| compound | system | functional | remark | quadrupole coupling C_Q of ¹⁷O [MHz] |
|---|---|---|---|---|
| amorphous form of InGaZnO<sub>4</sub> | O atom (bonded to 3 Ga; 2.99 Å from the defect) at an O vacancy holding two H (charge +2; as one H on metal and a hydroxyl; the missing O was bonded to 1 In, 1 Ga and 1 Zn; nearest metals Ga at 1.8 Å, In at 2.4 Å, Zn at 2.5 Å, Zn at 3.0 Å and Ga at 3.6 Å) | LAK on r²SCAN geometries | such values missed their lab check; a learned potential made the glass | 5.77 |